Calculated properties

When an Al atom (bonded to 4 O at 1.77 to 1.82 Å; 2.1 Å from the defect's centre; 2.8 Å into the amorphous Al2O3 from the interface) at an O vacancy (charge +2; 3.3 Å into the amorphous Al2O3 from the interface) in a stack of amorphous Al2O3 on amorphous In3GaZn2O8 is calculated with HSE06 ΔSCF (remark: atoms' shifts narrowly missed their lab check; one small model of the interface; includes a wider rearrangement of the stack; the frozen core made Al's shifts 12% off in test molecules), the Al 2p binding energy shift relative to the average inside the defect-free amorphous Al₂O₃ is 1.03 eV.

When an Al atom (bonded to 3 O at 1.70 to 1.81 Å and 1 N at 1.86 Å; bonded to the added N; 2.0 Å into the amorphous Al2O3 from the interface) at an O vacancy with added N (charge 0; spin moment 1 μB; 1.4 Å into the amorphous Al2O3 from the interface) in a stack of amorphous Al2O3 on amorphous InGaZnO4 is calculated with HSE06 ΔSCF (remark: atoms' shifts narrowly missed their lab check; one small model of the interface; the mean of any spin-split line; the frozen core made Al's shifts 12% off in test molecules), the Al 2p core-level shift (CLS) referenced to the same atom in the defect-free cell is -0.39 eV.

We ran LAK ΔSCF on r2SCAN geometries on an Al atom (bonded to 11 Ti at 2.81 to 2.97 Å; 3.1 Å from the defect's centre; 4.1 Å into the electrode from the electrode's other outer plane) at a Ti vacancy (4.1 Å into the electrode from the electrode's outer plane) in a stack of m-phase HfO₂(001) contacted on both sides by Ti₃AlC(001) (remark: atoms' shifts narrowly missed their lab check; one small model of the interface; the stack's own moments are left out; the frozen core made Al's shifts 12% off in test molecules) and found that its Al 2p core-level shift (CLS) referenced to the same atom in the defect-free cell is -0.30 eV.

When an Al atom (bonded to 3 N at 1.80 to 1.82 Å; 2.4 Å from the defect's centre; 3.3 Å into the Al0.25Ga0.75N from the interface at the Ga face (0001) of Al0.25Ga0.75N) at an N vacancy (charge +3; 4.0 Å into the Al0.25Ga0.75N from the interface at the Ga face (0001) of Al0.25Ga0.75N) in a stack of Al₀.₂₅Ga₀.₇₅N(0001) with an overlayer of Al₂O₃ is calculated with PBEsol ΔSCF on HSE06 geometries (remark: atoms' shifts narrowly missed their lab check; one small model of the interface; the glass has partly ordered; the frozen core made Al's shifts 12% off in test molecules), the Al 2p XPS chemical shift relative to the average binding energy inside defect-free Al₀.₂₅Ga₀.₇₅N is 1.71 eV, the initial-state term of the Al 2p XPS chemical shift, measured from the mean peak position within the Al₀.₂₅Ga₀.₇₅N layer of the defect-free model is 1.82 eV and the total Al 2p BE shift minus its initial-state part (ref. mean line inside defect-free Al₀.₂₅Ga₀.₇₅N) is -0.11 eV.